Calculated properties

We ran ωB97M-V//ωB97X-D3(BJ) on gaseous Re((CH3)3CNH)Cl4 and found that its ground-state spin multiplicity is 3. We ran ωB97M-V//ωB97X-D3(BJ) on gaseous W(CO)5(SMe2)⁻ (in loosely held pieces, anion of: pentacarbonyl(dimethyl sulfide)tungsten) and found that its ground-state spin multiplicity is 2. When gaseous VCp(OH)⁻ (anion of: (cyclopentadienyl)(hydroxo)vanadium) is calculated with ωB97M-V//ωB97X-D3(BJ) (remark: the ion is at best metastable), the ground-state spin multiplicity is 5. When gaseous MoCl3F is calculated with ωB97M-V//ωB97X-D3(BJ), the ground-state spin multiplicity is 3. We ran ωB97M-V//ωB97X-D3(BJ) on gaseous MoCl5(thf)⁻ (anion of: pentachloro(tetrahydrofuran)molybdenum) and found that its ground-state spin multiplicity is 3. When gaseous W(OH)2Br3 is calculated with ωB97M-V//ωB97X-D3(BJ), the ground-state spin multiplicity is 2. When gaseous VHEt3⁺ (rearranged, cation of: triethylhydridovanadium) is calculated with ωB97M-V//ωB97X-D3(BJ), the ground-state spin multiplicity is 3. We ran ωB97M-V//ωB97X-D3(BJ) on gaseous Cr(OAc)3⁻ (anion of: tris(acetato)chromium) and found that its ground-state spin multiplicity is 5. When gaseous Mn(NH2)(CO)3 (name: amidotricarbonylmanganese) is calculated with ωB97M-V//ωB97X-D3(BJ), the ground-state spin multiplicity is 1. We ran ωB97M-V//ωB97X-D3(BJ) on gaseous Cr(C6H6)(CO)2 (name: (benzene)dicarbonylchromium) (remark: a ground state's spin is unsure) and found that its ground-state spin multiplicity is 3. We ran ωB97M-V//ωB97X-D3(BJ) on gaseous CoH(CH3O)(CO)3 and found that its ground-state spin multiplicity is 2. We ran ωB97M-V//ωB97X-D3(BJ) on gaseous Ir(CH3N(CH3)NH)F5 (remark: spin-contaminated) and found that its ground-state spin multiplicity is 2. We ran ωB97M-V//ωB97X-D3(BJ) on gaseous V(CH3N(CH3)NH)Cl3 and found that its ground-state spin multiplicity is 2.